Simulation summary

When Co diffusing interstitially in alpha-aluminium oxide (R-3c, rhombohedral) (path: the lowest for long-range travel within one plane, charge +1) is calculated with DFT (r2SCAN) (remark: the supercell may bias an open shell's anisotropy; not checked against measurements), the lowest eigenvalue of the saddle-point elastic dipole tensor relative to the orientation-averaged ground state (positive for lattice expansion) is 2.3 eV, the ΔP_2 (ΔP_1 ≤ ΔP_2 ≤ ΔP_3), principal values of the saddle-point elastic dipole minus the orientation-averaged ground-state dipole, positive = expansive is 8.5 eV and the largest principal value of the saddle-point elastic dipole tensor relative to the orientationally averaged ground-state dipole tensor (positive for lattice expansion) is 16.8 eV.
When He diffusing interstitially in diamond-cubic germanium (path: the lowest for long-range travel, charge 0) is calculated with hybrid DFT (HSE06) (remark: the same calculation in r2SCAN missed its lab check), the lowest eigenvalue of the saddle-point elastic dipole tensor relative to the orientation-averaged ground state (positive for lattice expansion) is -2.0 eV, the ΔP_2 (ΔP_1 ≤ ΔP_2 ≤ ΔP_3), principal values of the saddle-point elastic dipole minus the orientation-averaged ground-state dipole, positive = expansive is 2.8 eV and the largest principal value of the saddle-point elastic dipole tensor relative to the orientationally averaged ground-state dipole tensor (positive for lattice expansion) is 2.8 eV.
When O diffusing interstitially in C54 titanium disilicide (path: the lowest for long-range travel along one line) is calculated with DFT (r2SCAN) (remark: a rival form or path lies close; not checked against measurements), the lowest eigenvalue of the saddle-point elastic dipole tensor relative to the orientation-averaged ground state (positive for lattice expansion) is -9.4 eV, the ΔP_2 (ΔP_1 ≤ ΔP_2 ≤ ΔP_3), principal values of the saddle-point elastic dipole minus the orientation-averaged ground-state dipole, positive = expansive is 2.5 eV and the largest principal value of the saddle-point elastic dipole tensor relative to the orientationally averaged ground-state dipole tensor (positive for lattice expansion) is 9.2 eV.
When Cr migration by the interstitial mechanism in α-quartz SiO2 (P3221) (path: the lowest for long-range travel along one line, charge +2) is calculated with DFT (r2SCAN) (remark: the supercell may bias an open shell's anisotropy; not checked against measurements), the lowest eigenvalue of the saddle-point elastic dipole tensor relative to the orientation-averaged ground state (positive for lattice expansion) is -0.5 eV, the ΔP_2 (ΔP_1 ≤ ΔP_2 ≤ ΔP_3), principal values of the saddle-point elastic dipole minus the orientation-averaged ground-state dipole, positive = expansive is 0.5 eV and the largest principal value of the saddle-point elastic dipole tensor relative to the orientationally averaged ground-state dipole tensor (positive for lattice expansion) is 2.6 eV.
We ran DFT (r2SCAN) on V(Al)-mediated Sn(Al) diffusion in wurtzite aluminium nitride (path: the lowest for long-range travel within one plane, charge -2) (remark: a rival form or path lies close; not checked against measurements) and found that its lowest eigenvalue of the saddle-point elastic dipole tensor relative to the orientation-averaged ground state (positive for lattice expansion) is -10.3 eV, its ΔP_2 (ΔP_1 ≤ ΔP_2 ≤ ΔP_3), principal values of the saddle-point elastic dipole minus the orientation-averaged ground-state dipole, positive = expansive is 2.1 eV and its largest principal value of the saddle-point elastic dipole tensor relative to the orientationally averaged ground-state dipole tensor (positive for lattice expansion) is 9.4 eV.
When Zn diffusing interstitially in c-elemental silicon (path: the lowest for long-range travel, charge +2) is calculated with hybrid DFT (HSE06) (remark: the same calculation in r2SCAN missed its lab check), the lowest eigenvalue of the saddle-point elastic dipole tensor relative to the orientation-averaged ground state (positive for lattice expansion) is 0.6 eV, the ΔP_2 (ΔP_1 ≤ ΔP_2 ≤ ΔP_3), principal values of the saddle-point elastic dipole minus the orientation-averaged ground-state dipole, positive = expansive is 3.0 eV and the largest principal value of the saddle-point elastic dipole tensor relative to the orientationally averaged ground-state dipole tensor (positive for lattice expansion) is 3.0 eV.
We ran hybrid DFT (HSE06) on Na diffusing interstitially in monoclinic indium gallium zinc oxide (InGaZnO4) (P2/m, monoclinic) (with its cations ordered, path: the lowest for long-range travel along one line, charge +1) (remark: a rival form or path lies close; not checked against measurements) and found that its lowest eigenvalue of the saddle-point elastic dipole tensor relative to the orientation-averaged ground state (positive for lattice expansion) is -0.1 eV, its ΔP_2 (ΔP_1 ≤ ΔP_2 ≤ ΔP_3), principal values of the saddle-point elastic dipole minus the orientation-averaged ground-state dipole, positive = expansive is 6.0 eV and its largest principal value of the saddle-point elastic dipole tensor relative to the orientationally averaged ground-state dipole tensor (positive for lattice expansion) is 10.9 eV.
When Ga diffusing interstitially in 3C-carborundum (F-43m, cubic) (path: the lowest for long-range travel, charge +3) is calculated with DFT (r2SCAN) (remark: a rival form or path lies close; not checked against measurements), the lowest eigenvalue of the saddle-point elastic dipole tensor relative to the orientation-averaged ground state (positive for lattice expansion) is -6.1 eV, the ΔP_2 (ΔP_1 ≤ ΔP_2 ≤ ΔP_3), principal values of the saddle-point elastic dipole minus the orientation-averaged ground-state dipole, positive = expansive is 7.1 eV and the largest principal value of the saddle-point elastic dipole tensor relative to the orientationally averaged ground-state dipole tensor (positive for lattice expansion) is 7.1 eV.
We ran DFT (PBEsol) on Ni migration by the interstitial mechanism in monoclinic HfO2 (P21/c) (path: the lowest for long-range travel within one plane, charge 0) (remark: not checked against measurements) and found that its lowest eigenvalue of the saddle-point elastic dipole tensor relative to the orientation-averaged ground state (positive for lattice expansion) is 0.4 eV, its ΔP_2 (ΔP_1 ≤ ΔP_2 ≤ ΔP_3), principal values of the saddle-point elastic dipole minus the orientation-averaged ground-state dipole, positive = expansive is 13.3 eV and its largest principal value of the saddle-point elastic dipole tensor relative to the orientationally averaged ground-state dipole tensor (positive for lattice expansion) is 14.6 eV.
We ran DFT (r2SCAN) on F migration by the interstitial mechanism in zinc-blende GaAs (F-43m) (path: the lowest for long-range travel, charge -1) (remark: this method missed its lab check) and found that its lowest eigenvalue of the saddle-point elastic dipole tensor relative to the orientation-averaged ground state (positive for lattice expansion) is -4.8 eV, its ΔP_2 (ΔP_1 ≤ ΔP_2 ≤ ΔP_3), principal values of the saddle-point elastic dipole minus the orientation-averaged ground-state dipole, positive = expansive is 3.0 eV and its largest principal value of the saddle-point elastic dipole tensor relative to the orientationally averaged ground-state dipole tensor (positive for lattice expansion) is 3.0 eV.
We ran hybrid DFT (HSE06) on V(O)-mediated C(O) diffusion in beta-gallia (path: the lowest for long-range travel along one line, charge 0) (remark: a rival form or path lies close; not checked against measurements) and found that its lowest eigenvalue of the saddle-point elastic dipole tensor relative to the orientation-averaged ground state (positive for lattice expansion) is -27.1 eV, its ΔP_2 (ΔP_1 ≤ ΔP_2 ≤ ΔP_3), principal values of the saddle-point elastic dipole minus the orientation-averaged ground-state dipole, positive = expansive is -4.6 eV and its largest principal value of the saddle-point elastic dipole tensor relative to the orientationally averaged ground-state dipole tensor (positive for lattice expansion) is 10.8 eV.
When V(N)-mediated O(N) diffusion in theta-tantalum mononitride (P-6m2, hexagonal) (path: the lowest for long-range travel within one plane) is calculated with RPBE (remark: a rival form or path lies close; not checked against measurements), the lowest eigenvalue of the saddle-point elastic dipole tensor relative to the orientation-averaged ground state (positive for lattice expansion) is 0.2 eV, the ΔP_2 (ΔP_1 ≤ ΔP_2 ≤ ΔP_3), principal values of the saddle-point elastic dipole minus the orientation-averaged ground-state dipole, positive = expansive is 5.2 eV and the largest principal value of the saddle-point elastic dipole tensor relative to the orientationally averaged ground-state dipole tensor (positive for lattice expansion) is 11.1 eV.